DFT results

compound  space group  case  functional  remark  result  measured
VF$_4$  P2$_1$/c  magnetic moments reversed on every other (001) plane  r2SCAN+D3(BJ)  doubtful  lattice constant a 5.206 Å; lattice constant b 4.969 Å  -
CuGe$_2$As$_3$  Cc  at 1 GPa  r2SCAN meta-GGA  -  lattice constant a 6.816 Å; lattice constant b 11.84 Å; lattice constant c 6.831 Å; density 5.533 g/cm³; mean distance to the nearest neighbour 2.362 Å  -
La$_2$ScAlO$_6$  C2/m  -  HSE06 hybrid DFT  -  lattice constant a 9.558 Å; lattice constant b 5.513 Å; lattice constant c 5.561 Å; density 6.172 g/cm³; mean distance to the nearest neighbour 2.024 Å; β of the conventional cell 125.1 °  -
Mo4ReS6Te4  R3m  -  r2SCAN+D3(BJ)  -  lattice constant a 3.300 Å; lattice constant c 97.81 Å; density 6.874 g/cm³; mean distance to the nearest neighbour 2.490 Å; shortest distance from Mo to its first shell of neighbours 2.411 Å; longest distance from Mo to its first shell of neighbours 2.703 Å  -
Nb$_2$VNi  Ama2  -0.8% [010] uniaxial strain  r2SCAN meta-GGA  -  lattice constant a 4.990 Å; lattice constant b 6.906 Å; lattice constant c 6.965 Å; density 8.175 g/cm³; mean distance to the nearest neighbour 2.516 Å; shortest distance from V to its first shell of neighbours 2.437 Å  -
ordered Cu$_2$CdGeSe$_{0.5}$S$_{0.5}$Te$_3$  Cm  biaxial ε$_∥$ = +3%, (001) plane  DFT (PBEsol)  -  lattice constant a 11.92 Å; lattice constant b 8.740 Å; lattice constant c 8.266 Å; density 5.787 g/cm³; mean distance to the nearest neighbour 2.480 Å; shortest distance from Se to its first shell of neighbours 2.428 Å  -
W$_3$CrO$_{12}$  Cm  at 5 GPa  r2SCAN meta-GGA  -  lattice constant a 10.50 Å; lattice constant b 10.54 Å; lattice constant c 3.845 Å; density 6.208 g/cm³; mean distance to the nearest neighbour 1.757 Å; shortest distance from O to its first shell of neighbours 1.597 Å  -
ordered InTe$_{0.5}$Se$_{0.5}$  Fmmm  biaxial ε$_∥$ = -2.25%, (010) plane  r2SCAN meta-GGA  -  lattice constant a 6.890 Å; lattice constant b 11.61 Å; lattice constant c 12.10 Å; density 5.985 g/cm³; mean distance to the nearest neighbour 2.873 Å; shortest distance from Se to its first shell of neighbours 2.618 Å  -
GaB$_3$N$_4$  Imm2  at 8 GPa  r2SCAN+D3(BJ)  -  lattice constant a 2.622 Å; lattice constant b 11.75 Å; lattice constant c 4.712 Å; density 3.619 g/cm³; mean distance to the nearest neighbour 1.490 Å; shortest distance from B to its first shell of neighbours 1.341 Å  -
In$_2$Bi$_2$Se$_5$  P-3m1  -  r2SCAN+rVV10  -  lattice constant a 4.167 Å; lattice constant c 16.29 Å; density 7.067 g/cm³; mean distance to the nearest neighbour 2.881 Å  -
Sn$_3$SeTe$_2$  P-3m1  -0.5% [0001] uniaxial strain  r2SCAN meta-GGA  -  lattice constant a 4.434 Å; lattice constant c 10.74 Å; density 6.265 g/cm³; mean distance to the nearest neighbour 3.103 Å; shortest distance from Se to its first shell of neighbours 3.037 Å; longest distance from Se to its first shell of neighbours 3.037 Å  -
Ag$_7$Al$_3$  C2/m  -  r2SCAN meta-GGA  -  lattice constant a 14.55 Å; lattice constant b 4.084 Å; lattice constant c 5.696 Å; density 8.401 g/cm³; mean distance to the nearest neighbour 2.789 Å; β of the conventional cell 102.4 °  -
RuCu3Ga5  I-4m2  -  r2SCAN meta-GGA  -  lattice constant a 3.918 Å; lattice constant c 18.18 Å; density 7.619 g/cm³; mean distance to the nearest neighbour 2.420 Å; shortest distance from Ga to its first shell of neighbours 2.385 Å; longest distance from Ga to its first shell of neighbours 3.124 Å  -
Al7PAs6  R3m  +1% biaxial strain in the (0001) plane  r2SCAN meta-GGA  -  lattice constant a 4.031 Å; lattice constant c 68.15 Å; density 3.476 g/cm³; mean distance to the nearest neighbour 2.445 Å; shortest distance from Al to its first shell of neighbours 2.373 Å; longest distance from Al to its first shell of neighbours 2.466 Å  -
Gd3NbO7  C2221  -  DFT (PBEsol)  -  lattice constant a 7.548 Å; lattice constant b 10.55 Å; lattice constant c 7.478 Å; density 7.548 g/cm³; mean distance to the nearest neighbour 2.102 Å; shortest distance from Gd to its first shell of neighbours 2.232 Å  -
TaW$_4$MoN$_6$  P-6m2  biaxial ε$_∥$ = +3%, (11-20) plane  r2SCAN meta-GGA  -  lattice constant a 2.930 Å; lattice constant c 17.81 Å; density 14.09 g/cm³; mean distance to the nearest neighbour 2.198 Å; shortest distance from Ta to its first shell of neighbours 2.239 Å; longest distance from Ta to its first shell of neighbours 2.270 Å  -
Tl$_2$SnCl$_6$  Fm-3m  -  DFT (PBEsol)  -  lattice constant a 9.865 Å; density 5.120 g/cm³; mean distance to the nearest neighbour 2.672 Å; shortest distance from Cl to its first shell of neighbours 2.439 Å; longest distance from Cl to its first shell of neighbours 2.439 Å  a = 9.99 Å (K2PtCl6 type (J1_1))
CuBi$_2$PtO$_6$  R3  -  DFT (PBEsol)  -  lattice constant a 5.648 Å; lattice constant c 13.57 Å; density 10.27 g/cm³; mean distance to the nearest neighbour 2.093 Å  -
W2Mo2Ni  P1  +1.5% biaxial strain in the (001) plane  r2SCAN meta-GGA  -  lattice constant a 3.252 Å; lattice constant b 5.007 Å; lattice constant c 5.164 Å; density 13.60 g/cm³; mean distance to the nearest neighbour 2.655 Å; shortest distance from W to its first shell of neighbours 2.649 Å  -
Y$_4$BiSb$_3$  Cmmm  at 1 GPa  r2SCAN meta-GGA  -  lattice constant a 8.782 Å; lattice constant b 12.41 Å; lattice constant c 4.385 Å; density 6.461 g/cm³; mean distance to the nearest neighbour 3.093 Å; shortest distance from Sb to its first shell of neighbours 3.083 Å  -
cubic Ba$_2$BiTaO$_6$  -  -  HSE06 hybrid DFT  -  lattice constant a 8.592 Å; density 7.965 g/cm³; mean distance to the nearest neighbour 2.228 Å; shortest distance from Ta to its first shell of neighbours 1.984 Å; longest distance from Ta to its first shell of neighbours 1.984 Å  -
TiMoTaO$_6$  P-31c  -  r2SCAN meta-GGA  -  lattice constant a 5.130 Å; lattice constant c 8.902 Å; density 6.888 g/cm³; mean distance to the nearest neighbour 1.991 Å; shortest distance from Ta to its first shell of neighbours 1.990 Å; longest distance from Ta to its first shell of neighbours 1.990 Å  -
MoSeTe  Pm  biaxial ε$_∥$ = -0.5%, (001) plane  r2SCAN+D3(BJ)  -  lattice constant a 6.045 Å; lattice constant b 3.374 Å; lattice constant c 13.65 Å; density 7.218 g/cm³; mean distance to the nearest neighbour 2.622 Å; shortest distance from Mo to its first shell of neighbours 2.518 Å  -
TaVNi6  Pmm2  +3.6% biaxial strain in the (010) plane  r2SCAN meta-GGA  -  lattice constant a 4.289 Å; lattice constant b 4.898 Å; lattice constant c 4.586 Å; density 10.07 g/cm³; mean distance to the nearest neighbour 2.425 Å; shortest distance from Ni to its first shell of neighbours 2.397 Å  -
Zn3PrBi2  P-3m1  +1.2% biaxial strain in the (0001) plane  DFT (PBEsol)  -  lattice constant a 4.975 Å; lattice constant c 6.376 Å; density 9.173 g/cm³; mean distance to the nearest neighbour 2.982 Å; shortest distance from Zn to its first shell of neighbours 2.882 Å; longest distance from Zn to its first shell of neighbours 3.434 Å  -
TiPdSi$_2$  P4/mmm  biaxial ε$_∥$ = +2%, (001) plane  r2SCAN meta-GGA  -  lattice constant a 4.060 Å; lattice constant c 3.469 Å; density 6.113 g/cm³; mean distance to the nearest neighbour 2.670 Å; shortest distance from Ti to its first shell of neighbours 2.670 Å; longest distance from Ti to its first shell of neighbours 2.871 Å  -
Fr4K2ICl5  P-3m1  at 4 GPa  HSE06 hybrid DFT  -  lattice constant a 4.580 Å; lattice constant c 23.68 Å; density 4.919 g/cm³; mean distance to the nearest neighbour 3.255 Å; shortest distance from Fr to its first shell of neighbours 3.362 Å; longest distance from Fr to its first shell of neighbours 3.366 Å  -
GdPd$_2$Sn$_3$  Pbcm  -  PBE+U  -  lattice constant a 13.99 Å; lattice constant b 6.292 Å; lattice constant c 6.149 Å  -
AgBiS$_2$  R-3m  -  DFT (PBEsol)  -  lattice constant a 3.989 Å; lattice constant c 18.48 Å; density 7.453 g/cm³; mean distance to the nearest neighbour 2.744 Å  a = 4.07, c = 19.06 Å (β, matildite); AgBiS2 (matildite, P-3m1): density 6.99 g/cm³ (calculated from X-ray cell)
Mg$_2$MoO$_5$  Cmcm  at 15 GPa  DFT (PBEsol)  -  lattice constant a 3.781 Å; lattice constant b 9.471 Å; lattice constant c 9.581 Å; density 4.347 g/cm³; mean distance to the nearest neighbour 1.887 Å  -
In2Ga5PSb6  R3m  +2.4% uniaxial strain along [0001]  r2SCAN meta-GGA  -  lattice constant a 4.337 Å; lattice constant c 76.80 Å; density 5.334 g/cm³; mean distance to the nearest neighbour 2.646 Å; shortest distance from In to its first shell of neighbours 2.765 Å; longest distance from In to its first shell of neighbours 2.863 Å  -
Ag7Cu  P4/mmm  +2% biaxial strain in the (110) plane  r2SCAN meta-GGA  -  lattice constant a 2.902 Å; lattice constant c 15.94 Å; density 10.14 g/cm³; mean distance to the nearest neighbour 2.797 Å; shortest distance from Cu to its first shell of neighbours 2.656 Å; longest distance from Cu to its first shell of neighbours 2.902 Å  -